GaAl4PAs4 (space group Imm2) by DFT-r2SCAN (remark: doubtful) => me* 0.33 m_e